crystal; system; method; remark; mean initial-state O 1s binding-energy shift (relative to the same atoms without the defect) [eV]
a-InGaZnO4 obtained at a quenching rate of 3 K ps⁻¹; "18 non-hydroxyl O atoms (those within 4 Å of the defect) at an O vacancy holding two H (charge +2; as one H on metal and a hydroxyl; the missing O was bonded to 3 In and 1 Zn; nearest metals In at 2.1 Å, In at 2.1 Å, In at 2.6 Å, Zn at 2.7 Å and Ga at 3.2 Å)"; r²SCAN; "not checked against measurements; a learned potential made the glass; without the cell's charged background, about 0.2 eV higher per unit of positive charge"; 0.24